## ScPd₅Si [P4/mmm]
HSE results
remark: doubtful: it includes the strain energy of another functional's geometry
heat of formation: -1.02 eV per atom